First-principles data

orthorhombic Ni3SiP (Pmc2_1, no. 26); r2SCAN; orbital-resolved DOS at EF for Ni 3d (eV⁻¹ per Ni atom): 0.37; orbital-resolved DOS at EF for Si 3p (eV⁻¹ per Si atom): 0.22; orbital-resolved DOS at EF for P 3p (eV⁻¹ per P atom): 0.35
La2GaAl (Amm2); r2SCAN; shear modulus: 15.6 GPa; E: 41.9 GPa; Poisson's ratio ν: 0.35; density: 5.39 g/cm³; bulk modulus (K): 45.6 GPa; universal anisotropy factor AU: 13